With LAK on r2SCAN geometries, we obtain for an In atom (bonded to 6 O at 2.08 to 2.31 Å) in amorphous In2O3 (defect-free quenched configuration #1) (remark: such values missed their lab check, which had only other elements; a learned potential made the glass) a quadrupole coupling constant C_Q of ¹¹⁵In of 234 MHz.
Calculations on an O atom (bonded to 4 Zn; to 3 Zn without the defect; 3.60 Å from the defect) at an O vacancy holding two H (charge 0; as two H on metals; the missing O was bonded to 4 Zn; nearest metals Zn at 1.9 Å, Zn at 2.0 Å, Zn at 2.1 Å, Zn at 2.1 Å and Zn at 3.7 Å) in amorphous multicomponent oxide with In, Ga and Zn cations in a mole ratio of 1:1:4 with HSE06 on r2SCAN geometries (remark: such values missed their lab check; a learned potential made the glass; includes a lasting rearrangement of the glass; the sign means little, as η is near 1) yield a ¹⁷O QCC (C_Q) of 1.80 MHz.
Calculations on an N dangling bond (backed by two Ga and one Al) near the interface of Al2O3 on Al0.25Ga0.75N(0001) (1.1 Å into the Al0.25Ga0.75N from interface 2, the N face, (000-1), of Al0.25Ga0.75N against Al2O3, total charge +1, reaction: among the atoms of N-H + H on an anion, a step that breaks N-H and O-H and forms N-H and O-H) with r2SCAN (remark: one path at one site in one model; not checked against measurements) yield a reaction energy ΔEr (EFS − EIS) of 0.00 eV.
With RPBE//rev-vdW-DF2, we obtain for CH2CHCH adsorbed on Mo(110) with an O precoverage of 9.1 nm⁻² (lateral cell area: 1.75 nm²) (remark: the same calculation in rev-vdW-DF2 missed its lab check on clean surfaces) a ΔE_form (ref. CH4(g) and H2(g)) of 3.84 eV.
With ωB97M-V/SMD//B3LYP-D4, we obtain for aqueous-phase Si–O cleavage of the borosilicate glass model SiF3–OB(OH)2 by the HF/H3O⁺ combination (with 3 extra water molecules treated explicitly, 1 mol L⁻¹ preassembled etchant, via an associative pathway) (remark: this method missed its lab check) an E_elec(RC) rel. to isolated reactants of -32.5 kJ/mol, an electronic energy of TS1 (Si–F bond formation and H transfer) relative to the separated reactants of -30.3 kJ/mol, an electronic energy of adduct IM1 with respect to the separated reactants of -58.5 kJ/mol, an electronic energy of the second reaction intermediate (adduct) measured from the reactants at infinite separation of -76.4 kJ/mol, a ΔE(TS3, Si–O cleavage) relative to isolated reactants of -57.9 kJ/mol and an electronic energy of the exit-channel complex relative to the separated-reactant asymptote of -68.2 kJ/mol.
Calculations on a Ga atom (neighbours O at 1.84, 1.86, 1.88 and 1.88 Å; nearest metal In at 2.93 Å; 2.84 Å from the defect) at interstitial H (charge +1; as a hydroxyl; nearest metals Ga at 2.5 Å, Zn at 2.5 Å, Zn at 2.7 Å, Ga at 2.7 Å and Ga at 2.8 Å) in amorphous InGaZnO4 with LAK ΔSCF on r2SCAN geometries (remark: not checked against measurements; a learned potential made the glass; includes a lasting rearrangement of the glass; without the cell's charged background, about 0.2 eV higher per unit of positive charge) yield a Ga 2p chemical shift in binding energy, referenced to the average of all Ga sites in the defect-free film of 0.60 eV.
With LAK, we obtain for CsTe2O6 (Fd-3m) (structure optimized with r2SCAN) (remark: its Fermi surface is small, so slight doping could change this greatly) an areal ballistic conductance for transport normal to the (001) plane of 0.0420 ×10¹⁵ S/m², an areal ballistic conductance for transport normal to the (110) plane of 0.0463 ×10¹⁵ S/m² and an areal ballistic conductance for transport normal to the (111) plane of 0.0482 ×10¹⁵ S/m².
Calculations on the gas-phase reaction ReF3 → ReF2 + F with a collision-limit estimate on r2SCAN-D4//PBE0-D3(BJ) (remark: not checked against measurements) yield an upper-bound log10 k(p→∞) at 200 °C, with k in s⁻¹ of -33.6, an upper-bound log10 k(p→∞) at 300 °C, with k in s⁻¹ of -24.8 and an upper-bound log10 k(p→∞) at 400 °C, with k in s⁻¹ of -18.7.